Calculated properties

AlCu3 (P3m1) by PET-MAD-S 1.6 (machine-learned potential) => V/N 12.4 Å^3/atom
NbWGe4 (C2/m) by r2SCAN meta-GGA => D(E) averaged from about 0.2 eV below to about 0.2 eV above EF 0.271 states/eV per atom